Calculated properties

| Compound | Case | Functional | Remark | Result |
|---|---|---|---|---|
| dissociation of adsorbed cyclo[C(C(CH)(CH2))CH(O)CHC(C)CHCH] into cyclo[C(C(C)(CH2))CH(O)CHC(C)CHCH]* and H* on Ru(0001) | - | harmonic transition-state theory on RPBE//rev-vdW-DF2 | - | log₁₀ of the forward rate constant kf (s⁻¹) at 200 °C 8.1; log₁₀ of the forward rate constant kf (s⁻¹) at 300 °C 8.9; log₁₀ of the forward rate constant kf (s⁻¹) at 400 °C 9.5; log10 of the reverse reaction rate per site in s⁻¹ at unit coverages and 300 °C 7.0 |
| MoO2Cl2* → MoO2Cl* + Cl* on Mo(110) precovered with 3.6 CH3/nm² | 1.12 nm² cell | harmonic transition-state theory on r²SCAN+rVV10//rev-vdW-DF2 | the same calculation in rev-vdW-DF2 missed its lab check on clean surfaces' barriers; may be too fast, as any rise to the separated fragments isn't counted | log₁₀ of the forward rate constant kf (s⁻¹) at 200 °C 9.4; log₁₀ of the forward rate constant kf (s⁻¹) at 300 °C 9.9; log₁₀ of the forward rate constant kf (s⁻¹) at 400 °C 10.3; log10 of the reactive sticking coefficient at 300 °C, neglecting site blocking by the layer 0.0 |